Simulation summary

| compound | system | method | remark | result |
|---|---|---|---|---|
| CH$_3$CHCH$_2$/Rh(100) | - | optB88-vdW//rev-vdW-DF2 | the same calculation in rev-vdW-DF2 missed its lab check on binding energies | harmonic Gibbs free energy of adsorption at 10 Pa and 200 °C -0.17 eV; harmonic Gibbs free energy of adsorption at 10 Pa and 300 °C 0.09 eV; harmonic Gibbs free energy of adsorption at 10 Pa and 400 °C 0.34 eV |
| SiH$_3$N(CH$_3$)$_2$* dissociating to SiH$_2$N(CH$_3$)$_2$* + H* on Co/Si-terminated CoSi(100) at 2.6 acac/nm² | 1.56 nm² cell, acac: acetylacetonate | rev-vdW-DF2 | this method missed its lab check on clean surfaces' barriers; any barrier to entering the layer is left out | E$_a$,app (from the gas-phase reactant) -0.23 eV |
| hydroxylated α-Al2O3(0001), with 15.3 bridging OH per nm² | band of the antisymmetric deformation of CH3 bonded to O (mixed with the umbrella of CH3 bonded to O; 4 modes per cell) at the reacting site after the step O-H* + SiPh(OMe)3 → O-SiPh(OMe)2* + MeOH, 1.4 nm² cell | rev-vdW-DF2 | such values missed their lab check in r2SCAN+rVV10; the product may have lower forms | intensity-weighted mean harmonic frequency 1444 cm-1 |
| a-InGaZnO$_4$ surface at a coverage of 6.9 OH/nm² | band of the symmetric C-H stretch of CH3 bonded to Al (one mode per cell) at the reacting site after the step O-H* + O-AlMe2* → (O)2AlMe* + CH4 (earlier: AlMe3 monomer binds at O-H and loses Me as CH4), 1.2 nm² surface cell | r2SCAN+rVV10 | such values missed their lab check in r2SCAN+rVV10; one small patch, and a learned potential made the glass; noisy force constants; the product may have lower forms | harmonic normal-mode frequency 3006 cm-1; Morse-estimated fundamental ν$_{01}$ 2878 cm-1; harmonic wavenumber after deuteration (H → D) 2159 cm-1 |
| TiN/o-HfO$_2$/TiN stack in short circuit ((001)-oriented Pca2_1 film, Ti-terminated (111) electrodes) | 8 cation planes thick, rock-salt TiN strained to fit the film, abrupt single-domain model, polarization counted from cubic fluorite, with 1/2 O removed for each outermost cation at its top interface, polarized away from the top interface | spin-polarized r2SCAN+rVV10 on geometries relaxed without spin | the same calculation in HSE06 missed its lab check | E$_C$ − E$_F$ at the interface that the polarisation points away from 1.20 eV; conduction-band offset from the electrode Fermi level (P toward the interface) 1.26 eV; E$_F$ − E$_V$ at the interface that the polarisation points away from 3.76 eV; hole barrier Φ$_h$ at the interface with positive bound polarization charge 3.71 eV |
| gas-phase formation of WO$_2$(OOH)Cl and HCl from WO$_2$Cl$_2$ and H$_2$O$_2$ by protonolysis | - | transition-state theory with Eckart tunneling on CCSD(T)//ωB97X-D3(BJ) | the same calculation in ωB97M-V missed its lab check on rates; its basis overbinds saddles with such heavy atoms, so the barrier is probably too low | log₁₀ of the second-order rate constant (cm³ molecule⁻¹ s⁻¹) in the infinite-pressure limit at 100 °C -19.7; log₁₀ of the second-order rate constant (cm³ molecule⁻¹ s⁻¹) in the infinite-pressure limit at 200 °C -18.7; log₁₀ of the second-order rate constant (cm³ molecule⁻¹ s⁻¹) in the infinite-pressure limit at 300 °C -17.9; log₁₀ of the second-order rate constant (cm³ molecule⁻¹ s⁻¹) in the infinite-pressure limit at 400 °C -17.4 |
| amorphous InGaO_x (In/Ga = 1/5) | Ga atom (bonded to 5 O; 2.45 Å from the defect) at interstitial H (charge +1; as a hydroxyl; nearest metals Ga at 2.3 Å, Ga at 2.5 Å, In at 2.8 Å, Ga at 2.8 Å and In at 3.3 Å) | HSE06 on r2SCAN geometries | such values missed their lab check; a learned potential made the glass; includes a lasting rearrangement of the glass | nuclear quadrupole coupling constant C_Q of ⁷¹Ga 19.2 MHz |
| Ge DB (three Ge back bonds) with the DB atom replaced by B near the GeO$_2$/Ge(001) interface | Ge side of interface 1, d = 0.8 Å | HSE | one site in one model | integrated spin density in charge state -1 1 μB; d$_{min}$ of the B atom (bond to Ge, q = -1) 2.029 Å; IAO atomic charge of B for the defect in charge state -1 -0.63 e; largest atomic Hirshfeld spin population, on B, charge state -1 0.43 μB |